| compound | system | functional | remark | transition level above valence band of amorphous Al2O3 (+4/+2) [eV] |
|---|---|---|---|---|
| complex of one oxygen vacancy and 2 hydrogen atoms near the a-Al2O3/a-SiO2 interface | at a depth of 1.2 Å in amorphous Al2O3 from interface 1 | r2SCAN meta-GGA | one site in one model; the passivant doesn't stay bonded at the defect; includes a wider rearrangement of the stack; an unsure charge correction; the same calculation in HSE06 missed its lab check | 1.60 |